Calculated properties

r²SCAN+rVV10 predicts that C6H16Cl2N4O10 (P21/c) has an electric field gradient Vzz at Cl of -1.01 ×10²¹ V/m², a Cl quadrupolar asymmetry parameter ηQ of 0.63, a size of the Cl NMR quadrupolar coupling CQ of 1.99 MHz and a highest zero-field quadrupole resonance frequency of the Cl nuclei of 1.06 MHz.
r2SCAN predicts that LaPb2F11 (Ibam) has a V/N of 16.4 Å^3/atom.
r2SCAN predicts that InZnAu6 (Fmmm) has an In 5p electron count per atom (filled states) of 2.6 and an indium 5p band centre (filled states only, Fermi level at zero) of -4.30 eV.
r²SCAN+rVV10 predicts that La6AsSe2S3 (C2/m) has an unscreened Drude plasma energy of 3.72 eV, a minimum unscreened plasma energy over polarizations of 3.22 eV, an energy of the lowest plasmon mode of 1.95 eV, a transparency window width above the plasmon energy of 0.00 eV, a −ε1/ε2 at 633 nm of 0.07 and an absorptance averaged over the solar spectrum in the opaque limit of 47 %.
r2SCAN predicts that Ti2VCo3 (P4/mmm) has an ωp of 3.66 eV, a root-mean-square Fermi velocity of 3.94 ×10⁵ m/s, a ρ·λ of 15.5 ×10⁻¹⁶ Ω m², an ωp,min of 3.44 eV, a maximum plasma energy ħω_p of 3.77 eV and a ρ × λ (best axis) of 14.6 ×10⁻¹⁶ Ω m².
r2SCAN gives AuPtTi2 (P4/mmm) an ε″ (interband, 0.5 eV) of 67, an ε″ (interband, 0.75 eV) of 40, an ε″ (interband, 1 eV) of 28, an ε″ (interband, 1.25 eV) of 29, an ε″ (interband, 1.5 eV) of 23 and an ε″ (interband, 2 eV) of 17.
r2SCAN gives La3AuSnS7 (P63) an electric field gradient Vzz at La of 7.53 ×10²¹ V/m², a La quadrupolar asymmetry parameter ηQ of 0.96, a size of the La NMR quadrupolar coupling CQ of 37.5 MHz, a highest zero-field quadrupole resonance frequency of the La nuclei of 7.24 MHz, an electric field gradient Vzz at Sn of -4.51 ×10²¹ V/m² and a Sn quadrupolar asymmetry parameter ηQ of 0.00.
r2SCAN predicts that AuIrV6 (Pm-3) has a d(log moment)/d(log volume) of 12.4 and a bulk modulus of 198 GPa.